Computed values

Calculations on Dy2TiO5 in Pnma with r2SCAN yield an upper limit of the phonon spectrum of 885 cm-1, a highest LO phonon frequency at Γ of 885 cm-1, a first moment of the normalized phonon density of states of 351 cm-1, a first-moment Debye temperature of 674 K, a largest phonon DOS gap of 54 cm-1 and a zero-point energy (ZPE) of 65.3 meV/atom.
Calculations on nickel vanadium oxide (NiVO₃) in #2 with r²SCAN+U yield an upper limit of the phonon spectrum of 805 cm-1, a highest LO phonon frequency at Γ of 805 cm-1, a first moment of the normalized phonon density of states of 381 cm-1, a first-moment Debye temperature of 731 K, a largest phonon DOS gap of 0 cm-1 and a zero-point energy (ZPE) of 70.9 meV/atom.
With r2SCAN, we obtain for CuHg₂BSe₄ in #82 (remark: may be too low, without LO-TO splitting) an upper limit of the phonon spectrum of 555 cm-1.
Calculations on zinc cobalt oxide (Zn₂CoO₄) in #91 with r²SCAN+U yield an upper limit of the phonon spectrum of 681 cm-1, a first moment of the normalized phonon density of states of 368 cm-1, a first-moment Debye temperature of 705 K, a largest phonon DOS gap of 0 cm-1, a zero-point energy (ZPE) of 68.4 meV/atom and a specific heat at constant volume at 298 K of 0.520 J/g·K.